First-principles data

GGA-PBEsol predicts that Au4NBr (P-43m, #215) (remark: doubtful) has a static dielectric constant κ of 9.6.